DFT results

crystal, case, functional, remark, +2/0 trap level above the SnO valence band edge [eV]
an O vacancy with added 2 H near the interface of amorphous Al2O3 on SnO(001), 1.1 Å into the amorphous Al2O3 from interface 1, HISS, one site in one model; one charge is only metastable; the same calculation in HSE06 missed its lab check, -0.12